Crystal, Case, Functional, Remark, Result
reaction Rh(MeCp)(chd)* → Rh(cyclo[CH2CHCHCHCHCH])(MeCp)* + H* on Rh(111) precovered with 7.6 O per nm², "1.57 nm² cell, chd: 1,3-cyclohexadiene", optB88-vdW//rev-vdW-DF2, "the same calculation in rev-vdW-DF2 missed its lab check on clean surfaces' barriers; includes a transfer of charge that depends on the cell, and is probably overstated; the layer has a lower arrangement that the search missed; the layer rearranges into a higher form than its reference, and a lower one may exist; the search may have missed a lower arrangement of the layer", activation barrier from the adsorbed reactant 0.72 eV
SiH4* → SiH3* + H* on Si-terminated HfSi(210) (b < c < a), -, r2SCAN+rVV10//rev-vdW-DF2, the same calculation in rev-vdW-DF2 missed its lab check, activation barrier from the adsorbed reactant 0.22 eV; energy of the transition state relative to the gas-phase reactant -1.09 eV